DFT results

## SrCaMgPAs in Cmc21, +3.6% biaxial strain in the (100) plane
DFT (PBEsol) results
orientationally averaged effective hole mass (harmonic average): 0.375 m₀
energy relative to the unstrained structure: 16.02 meV per atom
mean in-plane normal stress in the tension-positive convention: 2.788 GPa

## AuPO2 in Pm
r2SCAN+D3(BJ) results
remark: doubtful: the gap is so narrow that the bands may be inverted
orientationally averaged effective hole mass (harmonic average): 0.225 m₀

## CaSiSeO6 in P312
DFT (PBEsol) results
remark: doubtful
orientationally averaged effective hole mass (harmonic average): 4.338 m₀

## TeOI2 in Pmmn
rev-vdW-DF2 results
orientationally averaged effective hole mass (harmonic average): 1.087 m₀
VRH shear modulus G: 9.92 GPa
VRH Young's modulus: 24.71 GPa
Poisson's ratio νH in the Hill approximation: 0.245

## In2PbZrO6 in R3
mBJ results
orientationally averaged effective hole mass (harmonic average): 3.016 m₀

## Cs2Cu2HfTe4 in C222
rSCAN results
orientationally averaged effective hole mass (harmonic average): 0.986 m₀

## Al2GeS in I-42d, under 2 GPa pressure
optB88-vdW results
orientationally averaged effective hole mass (harmonic average): 0.555 m₀

## ordered Mg0.5Hg0.5SnP2 in I-4
DFT (r2SCAN) results
orientationally averaged effective hole mass (harmonic average): 0.250 m₀
VRH shear modulus G: 31.01 GPa
VRH Young's modulus: 80.21 GPa
elastic stiffness constant C11: 91.48 GPa
elastic stiffness constant C12: 51.44 GPa

## Mn4P2O9 in Pnma
vdW-DF results
orientationally averaged effective hole mass (harmonic average): 2.416 m₀
maximum site-projected spin moment: 4.596 μB

## MgGeO3 in P21/m, uniaxial [010] strain of +3%, laterally clamped
DFT (r2SCAN) results
orientationally averaged effective hole mass (harmonic average): 3.216 m₀

## C3H3N7S3 in P-1, at 4.5 GPa
r2SCAN+D3(BJ) results
orientationally averaged effective hole mass (harmonic average): 1.800 m₀

## C10H8Cl2CuI2N2 in P-1, +1% axial strain in the [100] direction
HSEsol results
orientationally averaged effective hole mass (harmonic average): 1.538 m₀
maximum site-projected spin moment: 0.659 μB

## Sr2ZrHfO6 in Fm-3m, on the lattice of Sr2ZrTiO6
DFT (PBEsol) results
remark: doubtful
orientationally averaged effective hole mass (harmonic average): 1.261 m₀

## Pb4HgSe5 in R-3m
DFT (PBEsol) results
remark: doubtful: the gap is so narrow that the bands may be inverted
orientationally averaged effective hole mass (harmonic average): 0.264 m₀

## ordered As2Te1.5S1.5 in Cm
r2SCAN+D3(BJ) results
remark: doubtful
orientationally averaged effective hole mass (harmonic average): 0.675 m₀

## CdSnO2 in Pmm2
DFT (r2SCAN) results
orientationally averaged effective hole mass (harmonic average): 0.307 m₀

## LiNbRhGa in F-43m
MS0 results
orientationally averaged effective hole mass (harmonic average): 0.280 m₀

## CaCdOS in P63mc, +1% axial strain in the [0001] direction
DFT (PBEsol) results
orientationally averaged effective hole mass (harmonic average): 0.494 m₀
energy relative to the unstrained structure: 0.443 meV per atom
uniaxial stress (tension positive): 0.793 GPa

## Al6TeO12 in R-3
DFT (r2SCAN) results
orientationally averaged effective hole mass (harmonic average): 1.162 m₀

## C9H11ClN2O in P-1, under 0.5 GPa pressure
SCAN+rVV10 results
remark: doubtful
orientationally averaged effective hole mass (harmonic average): 1.789 m₀

## Mg4CdZnS6 in P2/m, under 2 GPa pressure
TASK results
orientationally averaged effective hole mass (harmonic average): 0.801 m₀

## Ga3AlPAs3 in P3m1, +1% biaxial strain in the (10-10) plane
DFT (PBEsol) results
orientationally averaged effective hole mass (harmonic average): 0.146 m₀
energy relative to the unstrained structure: 2.006 meV per atom
mean in-plane normal stress in the tension-positive convention: 1.534 GPa

## CdAuF5 in P-1, using the CaAuF5 cell parameters
hybrid DFT (HSE06) results
remark: doubtful
orientationally averaged effective hole mass (harmonic average): 1.814 m₀

## CsAlSe2 in C2/c
rSCAN results
orientationally averaged effective hole mass (harmonic average): 1.504 m₀

## C16H11ClO in P1, +0.75% axial strain in the [010] direction
rVV10 results
orientationally averaged effective hole mass (harmonic average): 2.645 m₀
energy relative to the unstrained structure: 0.010 meV per atom
uniaxial stress (tension positive): 0.063 GPa

## C2N2O6S2 in C2/c, under 6 GPa pressure
HSE06+D3(BJ) results
remark: doubtful
orientationally averaged effective hole mass (harmonic average): 4.933 m₀

## SrSb4O6Br2 in I4/mmm
r2SCAN+D3(BJ) results
orientationally averaged effective hole mass (harmonic average): 1.080 m₀

## ordered AlP0.625As0.375 in Amm2, using the Al8P5Sb3 cell parameters
DFT (PBEsol) results
orientationally averaged effective hole mass (harmonic average): 0.301 m₀
VRH shear modulus G: 41.48 GPa
VRH Young's modulus: 98.89 GPa
Poisson's ratio νH in the Hill approximation: 0.192
longitudinal sound speed in the polycrystalline material: 6.418 km s⁻¹

## PbZn3SSe3 in P3m1
DFT (r2SCAN) results
orientationally averaged effective hole mass (harmonic average): 0.511 m₀

## Sc2S2Se in Immm
GLLB-SC results
orientationally averaged effective hole mass (harmonic average): 0.401 m₀

## C16H8F6O6S2 in P-1
N12 results
remark: doubtful
orientationally averaged effective hole mass (harmonic average): 3.771 m₀

## InGaP2 in P3m1
DFT (PBEsol) results
orientationally averaged effective hole mass (harmonic average): 0.224 m₀